{"formula": "CaBe2N2", "sg": "P-3m1, No. 164", "xc": "HSE06", "calculated bandgap energy [eV]": 3.08}
{"formula": "Sr4BiSbO", "sg": "I4mm, No. 107", "xc": "r²SCAN", "mean atomic volume [Å³ per atom]": 31.3}